Task: estimate the RPBE result for CoPd$_{2}$Ni(110) (Pmm2, #25) (t$_{film}$ = 8.5 Å).
Answer: workfunction 4.80 eV